Si27C18O45H54 supercell representing low-k OSG (SiCOH) with 2 terminal methyls per 3 Si, reaction Si-O + NH3 → Si-NH2 + H-O of one molecule with one Si-O bond, for a single site chosen for its low-energy product, bond length 1.63 Å, the Si under attack bound to 3 O and 1 C and the departing O to 2 Si at 138° to that bond by transition-state theory on r²SCAN+rVV10 (remark: not checked against measurements; the glass is a bond-switching model; rough, as the saddle's unstable mode wasn't resolved; no tunnelling or back reaction) → base-10 logarithm of the ZPE-inclusive rate prefactor in s⁻¹ at 25 °C 13.8, decadic logarithm of the rate coefficient in s⁻¹ for a molecule in the site neighbouring the bond at 400 °C 8.3, log10(r/s⁻¹) for the per-bond rate r at 400 °C and an equilibrium gas pressure of 1 bar -3.1, base-10 logarithm of the ZPE-inclusive rate prefactor in s⁻¹ at 400 °C 13.4, decadic logarithm of the rate coefficient in s⁻¹ for a molecule in the site neighbouring the bond at 900 °C 10.3, log10(r/s⁻¹) for the per-bond rate r at 900 °C and an equilibrium gas pressure of 1 bar 0.5
hydrogenated amorphous silicon carbonitride (SiCN:H) with 39% H (modelled as Si36N22C28H54), reaction Si-H + HF → Si-F + H2 of one molecule with one Si-H bond, at one 1.49 Å bond picked for a low transition state, with the attacked Si bonded to 1 H, 2 N and 1 C, and the leaving H to 1 Si by transition-state theory on r²SCAN+rVV10 (remark: not checked against measurements; the glass is a bond-switching model; other bonds change too; the highest of 2 saddles; rough, as the saddle's unstable mode wasn't resolved; no tunnelling or back reaction) → base-10 logarithm of the ZPE-inclusive rate prefactor in s⁻¹ at 25 °C 13.6, decadic logarithm of the rate coefficient in s⁻¹ for a molecule in the site neighbouring the bond at 400 °C 6.0, log10(r/s⁻¹) for the per-bond rate r at 400 °C and an equilibrium gas pressure of 1 bar 2.7, base-10 logarithm of the ZPE-inclusive rate prefactor in s⁻¹ at 400 °C 12.9, decadic logarithm of the rate coefficient in s⁻¹ for a molecule in the site neighbouring the bond at 900 °C 8.8, log10(r/s⁻¹) for the per-bond rate r at 900 °C and an equilibrium gas pressure of 1 bar 4.5
low-k organosilicate glass (SiCOH) with a 1:3 CH3:Si ratio (Si30C10O55H30 supercell), reaction Si-CH3 + H2O → Si-OH + CH4 of one molecule with one Si-CH3 bond, scissile bond of 1.83 Å chosen to give a low-energy transition structure, attacked Si center bearing 3 O and 1 C, departing C bearing 3 H and 1 Si, angled 109°, 111° and 113° from that bond by transition-state theory on r²SCAN+rVV10 (remark: not checked against measurements; the glass is a bond-switching model; no tunnelling or back reaction) → base-10 logarithm of the ZPE-inclusive rate prefactor in s⁻¹ at 900 °C 11.3